{"formula": "(CH3)3CNH2 adsorbed on Rh(111) precovered with 1.9 (MeCp) per nm²", "case": "1.57 nm² cell", "xc": "rev-vdW-DF2", "remark": "this method missed its lab check on clean surfaces", "adsorption energy (negative if bound) [eV]": -1.25}
{"formula": "HCN adsorbed on the Pt (111) facet", "xc": "r2SCAN+rVV10//rev-vdW-DF2", "remark": "the same calculation in rev-vdW-DF2 missed its lab check", "adsorption energy (negative if bound) [eV]": -1.36, "formation energy (against CH4(g), NH3(g) and H2(g)) [eV]": 2.23}
{"formula": "CH₄ adsorbed on β-Si₃N₄(0001) bearing 6.0 Si–H bonds and 6.0 NH groups per nm²", "case": "molecularly adsorbed at 0.67 per nm²", "xc": "RPBE-D3//r2SCAN+rVV10", "remark": "not checked against measurements", "adsorption energy (negative if bound) [eV]": -0.20}
{"formula": "H2O adsorbed on Ir(111) precovered with 2.9 PF3 per nm²", "case": "1.03 nm² cell", "xc": "rev-vdW-DF2", "remark": "this method missed its lab check on clean surfaces", "adsorption energy (negative if bound) [eV]": -0.55, "change in adsorption energy from the clean surface (positive if weaker) [eV]": -0.02}
{"formula": "AlCl adsorbed on Al/Rh-terminated RhAl(110) precovered with 4.9 AlCl per nm²", "case": "lateral cell area: 1.01 nm²", "xc": "optB88-vdW//rev-vdW-DF2", "remark": "the same calculation in rev-vdW-DF2 missed its lab check on clean surfaces", "adsorption energy (negative if bound) [eV]": -2.77, "change in adsorption energy from the clean surface (positive if weaker) [eV]": 0.19}
{"formula": "SiH2(NEt2)2 adsorbed on bare Cu2O(111)", "case": "coverage 0.81 per nm², intact", "xc": "rev-vdW-DF2//r2SCAN+rVV10", "remark": "not checked against measurements; at best metastable, as a reacted form is lower in r2SCAN+rVV10", "adsorption energy (negative if bound) [eV]": -1.45}
{"formula": "SiCl₃OCH(CH₂N(CH₃)₂)(CH₃) on the NiSi(010) surface terminated by both Ni and Si (axes b < a < c)", "xc": "rev-vdW-DF2", "remark": "this method missed its lab check; the surface itself rearranges", "adsorption energy (negative if bound) [eV]": -1.42, "formation energy (against CH4(g), NH3(g), H2O(g), SiH4(g), HCl(g) and H2(g)) [eV]": -0.25}
{"formula": "CHF₃ adsorbate on the clean (100) surface of copper", "case": "molecularly adsorbed at 0.99 per nm²", "xc": "rev-vdW-DF2", "remark": "the same calculation in r2SCAN+rVV10 missed its lab check", "adsorption energy (negative if bound) [eV]": -0.16}
{"formula": "B₂H₆ on GaN(0001) with the top Ga atoms 75% NH₂- and 25% NH₃-covered", "case": "molecularly adsorbed at 0.95 per nm²", "xc": "ωB97M-V//r2SCAN+rVV10", "remark": "not checked against measurements; the slab has an unscreened polarization field", "adsorption energy (negative if bound) [eV]": -0.28}
{"formula": "SiHCl3 adsorbed on Si-terminated MnP-type RhSi(011) (axes b < a < c) precovered with 3.8 PF3 per nm²", "case": "1.58 nm² cell", "xc": "RPBE//rev-vdW-DF2", "remark": "the same calculation in rev-vdW-DF2 missed its lab check on clean surfaces", "adsorption energy (negative if bound) [eV]": 0.30}
{"formula": "HCOOH adsorbed on Ru(10-15) precovered with 1.8 (EtCp) per nm²", "case": "1.69 nm² cell", "xc": "RPBE//rev-vdW-DF2", "remark": "the same calculation in rev-vdW-DF2 missed its lab check on clean surfaces; an adsorbed state may be short-lived", "adsorption energy (negative if bound) [eV]": -0.35}
{"formula": "PtCl2(CO)2 adsorbed on Si-terminated PtSi(011) (axes b < a < c) precovered with 15.8 Si per nm²", "case": "1.58 nm² cell", "xc": "optB88-vdW//rev-vdW-DF2", "remark": "the same calculation in rev-vdW-DF2 missed its lab check on clean surfaces; the surface itself rearranges; an adsorbed state may be short-lived; the search may have missed a lower arrangement of the layer", "adsorption energy (negative if bound) [eV]": -1.69}
{"formula": "SiH(CH₃)₃ on the (110) surface of molybdenum precovered with 7.1 CH₃ species per nm²", "case": "lateral cell area: 1.12 nm²", "xc": "r2SCAN+rVV10//rev-vdW-DF2", "remark": "the same calculation in rev-vdW-DF2 missed its lab check on clean surfaces", "adsorption energy (negative if bound) [eV]": -0.39}
{"formula": "MoO2Cl2 adsorbed on bare rutile GeO2(110)", "case": "coverage 0.93 per nm², intact", "xc": "r2SCAN+rVV10", "remark": "not checked against measurements; depends on the slab's thickness", "adsorption energy (negative if bound) [eV]": -1.66}
{"formula": "Si₂H₆* on Si-terminated tetragonal MoSi₂(112) with Br* preadsorbed at 6.5 nm⁻²", "case": "lateral cell area: 1.24 nm²", "xc": "RPBE//rev-vdW-DF2", "remark": "the same calculation in rev-vdW-DF2 missed its lab check on clean surfaces; the surface itself rearranges; the layer has a lower arrangement that the search missed", "adsorption energy (negative if bound) [eV]": 0.33, "change in adsorption energy from the clean surface (positive if weaker) [eV]": 0.12}
{"formula": "hexafluoroacetylacetone (enol) adsorbed on hydroxylated rutile SnO2(110), with 4.7 terminal OH and 4.7 bridging OH per nm²", "case": "molecularly adsorbed at 0.78 per nm²", "xc": "HSE06-D3//r2SCAN+rVV10", "remark": "not checked against measurements; depends on the slab's thickness", "adsorption energy (negative if bound) [eV]": -0.71}
{"formula": "HBr* on Si-terminated tetragonal WSi₂(112) with Br* preadsorbed at 6.4 nm⁻²", "case": "lateral cell area: 1.24 nm²", "xc": "RPBE//rev-vdW-DF2", "remark": "the same calculation in rev-vdW-DF2 missed its lab check on clean surfaces; the surface itself rearranges; the layer has a lower arrangement that the search missed", "adsorption energy (negative if bound) [eV]": 0.05, "change in adsorption energy from the clean surface (positive if weaker) [eV]": 0.02}
{"formula": "SiH₂I₂ on Co/Si-terminated CoSi(100) with 3.2 Me-amd nm⁻² preadsorbed", "case": "1.56 nm² cell, Me-amd: N,N'-dimethylacetamidinate", "xc": "rev-vdW-DF2", "remark": "this method missed its lab check on clean surfaces; it may split as it lands; the layer has a lower arrangement that the search missed", "adsorption energy (negative if bound) [eV]": -0.58}
{"formula": "BF₃ adsorbed on Si₀.₅Ge₀.₅(100) with OH on the Si and H on the Ge of each dimer, on alternate sides of the row", "case": "molecularly adsorbed at 0.82 per nm²", "xc": "r2SCAN+rVV10", "remark": "not checked against measurements; one random arrangement of the alloy", "adsorption energy (negative if bound) [eV]": -0.88}
{"formula": "SiH(NMe2)3 adsorbed on fluorinated β-Ga2O3(010), with 2.9 terminal F and 8.7 bridging F per nm²", "case": "molecularly adsorbed at 0.73 per nm²", "xc": "HSE06-D3//r2SCAN+rVV10", "remark": "not checked against measurements; the surface is metastable, as it has a lower form", "adsorption energy (negative if bound) [eV]": -2.75}
{"formula": "Sc(MeCp)3 adsorbed on Al/Sc-terminated Al3Sc(111) precovered with 2.0 (MeCp) per nm²", "case": "lateral cell area: 2.03 nm²", "xc": "rev-vdW-DF2", "remark": "this method missed its lab check on clean surfaces; the surface itself rearranges", "adsorption energy (negative if bound) [eV]": -1.03, "change in adsorption energy from the clean surface (positive if weaker) [eV]": 0.60}
{"formula": "F adatom on Hf/N-terminated HfN(100)", "xc": "optB88-vdW//rev-vdW-DF2", "remark": "the same calculation in rev-vdW-DF2 missed its lab check", "adsorption energy (negative if bound) [eV]": -6.38, "formation energy (against HF(g) and H2(g)) [eV]": -2.59}
{"formula": "CH₃CHCH₂ adsorbed on the Al-terminated Ni₂Al₃(101̄1) surface", "xc": "rev-vdW-DF2", "remark": "this method missed its lab check", "adsorption energy (negative if bound) [eV]": -1.57, "formation energy (against CH4(g) and H2(g)) [eV]": 1.26}
{"formula": "CHF3 adsorbed on Si(111), with one Cl on each top Si atom", "case": "coverage 0.87 per nm², intact", "xc": "rev-vdW-DF2//r2SCAN+rVV10", "remark": "not checked against measurements", "adsorption energy (negative if bound) [eV]": -0.13}